[transition-state theory on rev-vdW-DF2//r2SCAN+rVV10] amorphous HfO2 with 6.7 OH per nm², reaction [C6H6N]* + HfCp(OMe)3 → OMe* + [C6H6N]Hf(C5H5)(OMe)2 (HfCp(OMe)3 = (cyclopentadienyl)trimethoxohafnium) at a full inhibitor layer of aniline (bound by aniline + OH* → C6H6N* + H2O; 4.2 per nm²), 1.19 nm² cell, gas at 10 Pa (remark: not checked against measurements; one patch of a glass that a learned potential made; with estimated vibrations): common logarithm of the net per-site reaction rate in s⁻¹ at 150 °C, competition from other reactions ignored = -22.4, common logarithm of the net per-site reaction rate in s⁻¹ at 250 °C, competition from other reactions ignored = -19.5, common logarithm of the net per-site reaction rate in s⁻¹ at 350 °C, competition from other reactions ignored = -17.4